Calculated properties

At the optB88-vdW//rev-vdW-DF2 level, the reaction Ru(EtCp)2* → Ru(EtCp)* + (EtCp)* on Ru(10-11) (remark: this method puts whole depositions too far uphill) shows a ΔE_rxn (species adsorbed separately) of -2.94 eV. At the rev-vdW-DF2 level, MoO2F2* + Si* -> MoO2F* + SiF* on Mo (110) (remark: this method puts whole depositions too far uphill) shows a ΔE_rxn (species adsorbed separately) of -0.48 eV. According to ωB97M-V//r2SCAN+rVV10, the reaction O-[C3H9Si]* + MoO2Cl2 → O-MoOCl2(O[C3H9Si])* at a full inhibitor layer of (dimethylamino)trimethylsilane (bound by SiMe3(NMe2) + H* → SiC3H9* + C2H7N; 2.8 per nm²) on amorphous SiO2 surface bearing 4.1 OH groups per nm² (1.45 nm² cell) (remark: not checked against measurements; one patch of a glass that a learned potential made; the slab has a lower form) has a reaction energy before product desorption, relative to the separated reactants of -0.29 eV.